1. ordered Ge1.5Si1.5N4 in P-6, No. 174: PBE computed minimum direct band gap 3.272 eV
2. Mg (magnesium) in C2/m, No. 12: EAM (force field) Θ_D (elastic) 379.5 K; vs experiment: Mg (P63/mmc): Debye temperature 403 K (calorimetric, low-temperature limit)